## single Mo adatom on the Ru(0001) surface whose outermost layer is one-quarter Pb
PBEsol results
remark: the added element's arrangement is assumed
distance to the nearest Ru atom (at the easiest hop's saddle): 2.13 Å
height above the clean surface's outermost atom (at the easiest hop's saddle): 0.96 Å
Bader charge (at the easiest hop's saddle): 0.39 e
magnitude of its Hirshfeld spin moment (at the easiest hop's saddle): 0.00 μB